## trigonal ordered WSe1.25Te0.75 [P3m1], -1.5% uniaxial strain along [1-100]
RPBE results
remark: doubtful
CBM effective mass: 0.46 m_0

## Li2TaNbO6 [R3], +1.5% shear strain between [11-20] and [0001]
DFT-LDA results
CBM effective mass: 1.12 m_0

## tetragonal PdPbF4 [I4/mcm]
revPBE results
CBM effective mass: 1.23 m_0

## tetragonal TiSnBa2O6 [P4/mmm], +3% uniaxial strain along [100]
revPBE results
CBM effective mass: 0.29 m_0

## monoclinic scandium tantalate [Pc], at 12 GPa
vdW-DF-C09 results
CBM effective mass: 2.37 m_0

## trigonal Ga2BAl3N6 [P31m], +2% biaxial strain in the (0001) plane, other dimensions held
GGA-PBEsol results
CBM effective mass: 0.27 m_0

## monoclinic ZnGeSi2O7 [C2]
DFT-LDA results
CBM effective mass: 0.39 m_0

## monoclinic SnGeSSe [Pm]
GLLB-SC results
CBM effective mass: 0.47 m_0

## trigonal Al2YLaO6 [P-3m1]
GGA-PBEsol results
CBM effective mass: 0.40 m_0

## rhombohedral zinc metastannate [R32]
DFT-LDA results
CBM effective mass: 0.15 m_0

## Mg3Cd2Zn3Te8 [Cmm2]
PBE+D3(BJ) results
CBM effective mass: 0.12 m_0

## monoclinic Mo3WS6Se2 [Cm], at 2 GPa
PBE+D3(BJ) results
remark: doubtful
CBM effective mass: 0.51 m_0